Simulation summary

CaNbSbO6 (P-31c), at a temperature of 300 K by DFT (r2SCAN) → lattice contribution to the thermal conductivity parallel to a 7.6 W/(m·K), lattice thermal conductivity κl in the b direction 7.6 W/(m·K), lattice part of the thermal conductivity along c 3.7 W/(m·K)